NaLi3B4C4 (space group P-6m2) / LAK / volume 8.3 Å³/atom